Computed values

Calculations on BaPb2Nb2O8 [R3m] with MACE-MPA-0 (machine-learned potential) (remark: doubtful: the cell and its end members may not have kept one structure) yield a Ba₃Nb₂O₈–Pb₃Nb₂O₈ mixing energy (R3̄m endmembers as reference) of -4.256 meV per atom.